Ag2In (space group P63/mmc) | MS2 | electronic DOS in a window of about ±0.2 eV centered on the Fermi energy 0.222 states/eV per atom
SiC (space group P6_3/mmc), ε_[11-20] = +1%, uniaxial | GGA-PBEsol | electronic DOS in a window of about ±0.2 eV centered on the Fermi energy 0.113 states/eV per atom
B1 YSe, at a pressure of 1.5 GPa | SCAN | electronic DOS in a window of about ±0.2 eV centered on the Fermi energy 0.481 states/eV per atom | average vF 8.752 10⁵ m/s
Cu3Bi3Sn2 (space group P4mm) | r²SCAN | electronic DOS in a window of about ±0.2 eV centered on the Fermi energy 0.457 states/eV per atom
CdSnSeTe (space group Pmm2), using the CdZnSeTe cell parameters | rSCAN | electronic DOS in a window of about ±0.2 eV centered on the Fermi energy 0.239 states/eV per atom | average vF 4.517 10⁵ m/s
NaSb (space group Fm-3m) | AM05 | electronic DOS in a window of about ±0.2 eV centered on the Fermi energy 1.108 states/eV per atom | average vF 5.047 10⁵ m/s
MoTiC2 (space group P3m1), using the MoSiC2 cell parameters | GGA-PBEsol | electronic DOS in a window of about ±0.2 eV centered on the Fermi energy 0.514 states/eV per atom
SnMoS4 (space group P2/m), using the SnMoSe4 cell parameters | SCAN | electronic DOS in a window of about ±0.2 eV centered on the Fermi energy 0.339 states/eV per atom
Hf2Ag (space group I4/mmm) | GGA-PBE | electronic DOS in a window of about ±0.2 eV centered on the Fermi energy 0.418 states/eV per atom | average vF 4.512 10⁵ m/s
Ru2Ni (space group P4/nmm), biaxial ε∥ = +1%, (100) plane | r²SCAN | electronic DOS in a window of about ±0.2 eV centered on the Fermi energy 1.259 states/eV per atom | energy relative to the unstrained structure 4.206 meV per atom | average in-plane stress (σxx + σyy)/2 (tensile > 0) 5.468 GPa
ordered W0.5Mo0.5 (space group Cmmm), (001) biaxial strain, ε∥ = -4.5%, ε⊥ = 0 | GGA-PBE | electronic DOS in a window of about ±0.2 eV centered on the Fermi energy 0.536 states/eV per atom | average vF 8.300 10⁵ m/s | energy relative to the unstrained structure 150.5 meV per atom | average in-plane stress (σxx + σyy)/2 (tensile > 0) -37.71 GPa
NaGdGa6 (space group P4/mmm), -4.5% biaxial strain in the (110) plane | PW91 | electronic DOS in a window of about ±0.2 eV centered on the Fermi energy 0.458 states/eV per atom | degree of spin polarisation around EF -7.99 % | largest local spin magnetic moment μ_spin 6.972 μB
Ni3Fe (space group R-3m), -3.6% uniaxial strain along [0001] | GGA-PBEsol | electronic DOS in a window of about ±0.2 eV centered on the Fermi energy 1.198 states/eV per atom | average vF 2.688 10⁵ m/s | degree of spin polarisation around EF -68.56 % | largest local spin magnetic moment μ_spin 2.442 μB | energy relative to the unstrained structure 18.10 meV per atom | tension-positive uniaxial stress -14.95 GPa; vs experiment: unstrained Ni3Fe (Cu3Au type, Pm-3m): ordered moment 2.97 μB (for Fe, ordered, neutron diffraction)
ordered Si0.5Ge0.125Sn0.375 (space group Cm), biaxial ε∥ = -1.2%, (001) plane | DFT-LDA | electronic DOS in a window of about ±0.2 eV centered on the Fermi energy 0.044 states/eV per atom
rock salt ZrN (space group Fm-3m) | r²SCAN+rVV10 | electronic DOS in a window of about ±0.2 eV centered on the Fermi energy 0.321 states/eV per atom | average vF 10.56 10⁵ m/s
In (space group I4/mmm) | r²SCAN | electronic DOS in a window of about ±0.2 eV centered on the Fermi energy 0.416 states/eV per atom | average vF 15.97 10⁵ m/s
Cu2NF (space group P-4m2) | GGA-PBE | electronic DOS in a window of about ±0.2 eV centered on the Fermi energy 0.339 states/eV per atom | average vF 3.391 10⁵ m/s
ordered Zr0.5Ti0.5S2 (space group R-3m) | r²SCAN+rVV10 | electronic DOS in a window of about ±0.2 eV centered on the Fermi energy 0.364 states/eV per atom
AlB2-type MgB2 (space group P6/mmm) | DFT-LDA | electronic DOS in a window of about ±0.2 eV centered on the Fermi energy 0.235 states/eV per atom | average vF 8.304 10⁵ m/s
Hf4WC5 (space group R-3m) | GGA-PBEsol | electronic DOS in a window of about ±0.2 eV centered on the Fermi energy 0.201 states/eV per atom
Sr2ZrNbO6 (space group P4/mmm) | r²SCAN+rVV10 | electronic DOS in a window of about ±0.2 eV centered on the Fermi energy 0.221 states/eV per atom
Ti6GaBSb (space group P-6) | GGA-PBEsol | electronic DOS in a window of about ±0.2 eV centered on the Fermi energy 0.681 states/eV per atom
MgTaO3 (space group Pm-3m) | GGA-PBEsol | electronic DOS in a window of about ±0.2 eV centered on the Fermi energy 0.293 states/eV per atom
ordered Hf0.4Zr0.2Ti0.4N (space group I4/mmm), biaxial ε∥ = +1.5%, (001) plane | GGA-PBEsol | electronic DOS in a window of about ±0.2 eV centered on the Fermi energy 0.415 states/eV per atom | energy relative to the unstrained structure 9.431 meV per atom | average in-plane stress (σxx + σyy)/2 (tensile > 0) 9.280 GPa